HSE06@PBE gives ordered ZnS0.5Se0.25Te0.25 (space group Pmm2) ((010) in-plane biaxial strain of -3%) a computed minimum direct band gap of 2.002 eV.

HSE06@PBE gives Na2H2SbCl (space group Pm) (at 2 GPa) a computed minimum direct band gap of 1.571 eV.